First-principles data

hexagonal lanthanum(III) oxide (P-3m1), complex formed by a vacancy on the O sublattice and a Ge atom occupying a La lattice site (V<sub>O</sub>–Ge<sub>La</sub>), charge 0, spin 1/2, on the O site with 4 La at a mean 2.39 Å, about Cs symmetry, nucleus: Ge with 2 O at 1.91 Å, part of the defect and with the most spin by HSE06 (remark: this charge is never the stable one) → C<sub>Q</sub>(⁷³Ge) -29.5 MHz, η 0.21, net unpaired spin inside the atomic Voronoi polyhedron 0.528 electrons, s contribution to the site's PAW-sphere spin magnetisation 0.009 electrons, net p-electron spin within the atom's projector augmented-wave sphere 0.215 electrons, N<sub>d</sub>↑ − N<sub>d</sub>↓ in the atom's PAW sphere 0.003 electrons
β-gallia (C2/m), complex formed by an In atom occupying a Ga lattice site and a Be atom occupying a Ga lattice site (In<sub>Ga</sub>–Be<sub>Ga</sub>), charge -1, on the Ga site with 4 O at 1.84 to 1.87 Å and the Ga site with 6 O at 1.94 to 2.07 Å, atom: Be with 4 O at 1.65 to 1.80 Å, part of the defect by PBEsol ΔSCF on r2SCAN geometries (remark: such values missed their lab check, which had only other elements) → Be 1s core-level shift with respect to Be_Ga in the -1 charge state -0.06 eV
gaseous ZnCl(OCH2CF3), name: chloro(2,2,2-trifluoroethoxo)zinc by binary-encounter-Bethe (BEB) theory on G0W0 levels//ωB97X-D3(BJ) (remark: not checked against measurements) → total electron-impact ionization cross section at 100 eV 14.7 Å², total electron-impact ionization cross section at 200 eV 13.0 Å², total electron-impact ionization cross section at 500 eV 8.56 Å², total electron-impact ionization cross section at 1000 eV 5.47 Å²
SiH<sub>4</sub>* → SiH<sub>3</sub>* + H* on F-precovered, Si-terminated Mo<sub>3</sub>Si(110) (17.7 F/nm²), lateral cell area: 1.35 nm² by harmonic transition-state theory on RPBE//rev-vdW-DF2 (remark: the surface itself rearranges; the layer rearranges into a higher form than its reference, and a lower one may exist; the barrier may be too high, as the path starts above the reactants' lowest state) → log10 of the reverse rate coefficient in s⁻¹ per surface site at 300 °C, for unit coverages of the reacting species 5.8